Calculated properties

At the PBEsol level, the calcium lead zirconium oxide CaPb₂Zr₃O₉ [No. 65] (under 4.5 GPa pressure) shows a cell volume per atom of 14 Å³ per atom.

According to MACE-MPA-0 (machine-learned potential), Na2ScTiO4 [P2/m] (+1.6% biaxial strain in the (001) plane) has a strain energy E_s of 4.352 meV atom⁻¹ and an average in-plane stress (tensile positive) of 3.690 GPa.

According to MS-PBEl, the zirconium tantalum molybdenum sulfide ZrTaMo₂S₈ [No. 25] (under biaxial strain of -1% in the (010) plane) has a D(E) averaged from about 0.4 eV below to about 0.4 eV above E_F of 0.470 states/eV per atom.

According to r2SCAN+rVV10, the titanium molybdenum rhenium selenide TiMoReSe₆ [No. 8] (under biaxial strain of -3.6% in the (010) plane) has a distance from Re to its farthest first-shell neighbor of 2.507 angstrom and a strain perpendicular to the (010) plane of 1.616 %.